With PET-MAD-S 1.6 (machine-learned potential), we obtain for Be2ZnSSe2 [Cmc2_1, no. 36] a minimum optical phonon frequency ω_min at the Γ point (imaginary modes negative) of 84.21 cm⁻¹.
With r²SCAN, we obtain for Li7In [P-1, no. 2] a density of electronic states g(E) within roughly 0.2 eV on either side of the Fermi level of 0.358 states/eV per atom, a Hill shear modulus of 9.63 GPa, an E_VRH of 24.64 GPa, a Poisson's ratio (Voigt–Reuss–Hill average) of 0.279, a vL (polycrystal) of 4.234 km/s and an isotropic aggregate VS of 2.344 km/s.
Calculations on Li3N [P6/mmm] (+2.4% biaxial strain in the (0001) plane, other dimensions held) with GGA-PBEsol yield an average distance from each atom to its closest neighbor of 2.029 angstrom, a shortest N–X distance (X in the first shell) of 1.925 angstrom and a maximum first-shell N–neighbour separation r_max of 2.134 angstrom.
With r²SCAN, we obtain for Ti2Pd3 [Cmcm] a density of electronic states g(E) within roughly 0.2 eV on either side of the Fermi level of 0.707 states/eV per atom.
With r²SCAN, we obtain for Sr2Zn4Ga3Sn [P-4m2, no. 115] (-1.2% (110) biaxial strain) a lattice parameter a of 4.395 angstrom, a c of 10.82 angstrom, a D_calc of 6.080 g/cm^3, an average distance from each atom to its closest neighbor of 2.712 angstrom, a shortest Sr–X distance (X in the first shell) of 3.312 angstrom and a maximum first-shell Sr–neighbour separation r_max of 3.573 angstrom.
With PET-OMat-S (machine-learned potential), we obtain for W2MoAl7Co [Cm, no. 8] a bulk modulus B of 149 GPa.
Calculations on MgGeN2 [Cm, no. 8] with GGA-PBEsol yield a bulk modulus B of 154 GPa.
With GGA-PBEsol, we obtain for RbNdS2 [R-3m, no. 166] (shear strain of +4.5% between the [0001] and [11-20] directions) a shear stress of 1.080 GPa.
Calculations on Mg3HgSSe3 [Pm, no. 6] with M06-HF yield a strong-absorption onset (α = 10 μm⁻¹) of 7.113 eV, a 589 nm reflectivity of 8.874 %, a n at 589 nm of 1.849, an extinction coefficient at 589 nm of 0.000, a n at 193 nm of 2.177 and an extinction coefficient at 193 nm of 0.000.
Calculations on CrTa4NbSi6 [P2/m, no. 10] with r²SCAN yield a D_calc of 8.602 g/cm^3, an average distance from each atom to its closest neighbor of 2.517 angstrom, a unit-cell parameter b of 3.633 angstrom, a c of 8.883 angstrom and a mean distance d_avg of the 6 nearest atoms from the Si site of 2.556 angstrom.
Calculations on ScMnAsO [P4/nmm, no. 129] (spin-parallel state) with HSE (remark: doubtful) yield a net magnetization of 0.67 μB per atom.
With GGA-PBEsol, we obtain for Ti3CrB4 [R-3m, no. 166] a formation enthalpy of -0.34 eV per atom.